MgO(100), initially bare, with O swapped for 2 F at 5.7 nm⁻², recoil ejection of Mg from the surface, surface-normal outward recoil, Mg with 3 Mg-O / 2 Mg-F bonds to the surface, 2.27 Å below the topmost atom, lateral cell 1.41 nm², 0 K / r2SCAN / mean length of its Mg-O bonds to the surface before the kick: 2.03 Å / mean length of its Mg-F bonds to the surface before the kick: 1.96 Å / Bader partial charge on the recoil magnesium atom before it is kicked: 1.68 e / average net atomic charge (Bader) per F atom bonded to it before the recoil is applied: -0.88 e / average net atomic charge (Bader) per O atom bonded to it before the recoil is applied: -1.65 e